{"formula": "bixbyite indium oxide", "case": "Sn substitutional on In, global-minimum configuration found for each charge state", "xc": "r2SCAN", "remark": "not checked against measurements", "lowest principal value of the force dipole tensor at defect charge q = +1, Fermi level at the top of the valence band (positive when it dilates the crystal) [eV]": -2.4, "intermediate principal double-force moment of the defect (elastic dipole, positive = expansive), charge +1, Fermi level at the top of the valence band [eV]": -2.4, "most positive principal value of the elastic dipole tensor for charge state +1, Fermi level pinned at the VBM (positive for an expansive defect) [eV]": -0.6}
{"formula": "monoclinic hafnium oxide", "sg": "P2_1/c", "case": "F–Ti complex (F(O)–Ti(Hf)), global-minimum configuration found for each charge state", "xc": "HSE06", "remark": "the supercell may bias an open shell's anisotropy; not checked against measurements", "lowest principal value of the force dipole tensor at defect charge q = 0 (positive when it dilates the crystal) [eV]": -5.9, "intermediate eigenvalue of the elastic dipole tensor in charge state 0 (positive for lattice expansion) [eV]": -2.7, "P_1 in the 0 charge state (elastic dipole principal values ordered P_1 ≥ P_2 ≥ P_3, positive for dilatation of the crystal) [eV]": 0.0}
{"formula": "4H-SiC", "sg": "P63mc", "case": "B on Si's site next to interstitial H, in its lowest form at each charge", "xc": "HSE06", "remark": "not checked against measurements", "lowest principal value of the force dipole tensor at defect charge q = 0 (positive when it dilates the crystal) [eV]": -8.1, "intermediate eigenvalue of the elastic dipole tensor in charge state 0 (positive for lattice expansion) [eV]": -8.1, "P_1 in the 0 charge state (elastic dipole principal values ordered P_1 ≥ P_2 ≥ P_3, positive for dilatation of the crystal) [eV]": 10.1}
{"formula": "cubic carbon", "sg": "Fd-3m", "case": "Si–vacancy pair (Si(C)–V(C)), lowest-energy structure on the migration pathway", "xc": "PBEsol", "remark": "the same calculation in r2SCAN missed its lab check", "lowest principal value of the force dipole tensor at defect charge q = -2, Fermi level at the top of the valence band (positive when it dilates the crystal) [eV]": -22.9, "intermediate principal double-force moment of the defect (elastic dipole, positive = expansive), charge -2, Fermi level at the top of the valence band [eV]": 24.2, "most positive principal value of the elastic dipole tensor for charge state -2, Fermi level pinned at the VBM (positive for an expansive defect) [eV]": 24.2}
{"formula": "gallium nitride", "case": "Mg–O complex (Mg(Ga)–O(N)), global-minimum configuration found for each charge state", "xc": "r2SCAN", "remark": "not checked against measurements", "lowest principal value of the force dipole tensor at defect charge q = 0 (positive when it dilates the crystal) [eV]": 2.0, "intermediate eigenvalue of the elastic dipole tensor in charge state 0 (positive for lattice expansion) [eV]": 3.4, "P_1 in the 0 charge state (elastic dipole principal values ordered P_1 ≥ P_2 ≥ P_3, positive for dilatation of the crystal) [eV]": 3.4}
{"formula": "beta-silicon nitride", "sg": "P6_3/m", "case": "interstitial Si, global-minimum configuration found for each charge state", "xc": "DD-r2SCAN", "remark": "not checked against measurements", "lowest principal value of the force dipole tensor at defect charge q = +2, Fermi level at the top of the valence band (positive when it dilates the crystal) [eV]": -1.0, "intermediate principal double-force moment of the defect (elastic dipole, positive = expansive), charge +2, Fermi level at the top of the valence band [eV]": 10.0, "most positive principal value of the elastic dipole tensor for charge state +2, Fermi level pinned at the VBM (positive for an expansive defect) [eV]": 12.2}
{"formula": "aluminum nitride", "case": "Mn interstitial, lowest-energy structure on the migration pathway", "xc": "HSE06", "remark": "the supercell may bias an open shell's anisotropy; not checked against measurements", "lowest principal value of the force dipole tensor at defect charge q = +2, Fermi level at the top of the valence band (positive when it dilates the crystal) [eV]": 10.2, "intermediate principal double-force moment of the defect (elastic dipole, positive = expansive), charge +2, Fermi level at the top of the valence band [eV]": 12.0, "most positive principal value of the elastic dipole tensor for charge state +2, Fermi level pinned at the VBM (positive for an expansive defect) [eV]": 29.8}
{"formula": "monoclinic IGZO", "sg": "P2/m", "case": "N–vacancy complex (N(O)–V(Ga)), cation-ordered supercell, global-minimum configuration found per charge state", "xc": "r2SCAN", "remark": "the pair may not be bound; the supercell may bias an open shell's anisotropy; not checked against measurements", "lowest principal value of the force dipole tensor at defect charge q = -3, Fermi level at the top of the valence band (positive when it dilates the crystal) [eV]": 0.9, "intermediate principal double-force moment of the defect (elastic dipole, positive = expansive), charge -3, Fermi level at the top of the valence band [eV]": 10.1, "most positive principal value of the elastic dipole tensor for charge state -3, Fermi level pinned at the VBM (positive for an expansive defect) [eV]": 17.0}